First-principles data

Fr2CuAgS3O (No. 8)
functional: HSE
remark: doubtful: the cell and its end members may not have kept one structure
energy of mixing from Fr2CuAgO4 and Fr2CuAgS4 in the Amm2 structure: 28.39 meV/atom